* KAlSi (space group P4/nmm): r2SCAN meta-GGA formation energy -0.2 eV atom⁻¹
* β-Ta3Ge: r2SCAN+rVV10 formation energy -0.3 eV atom⁻¹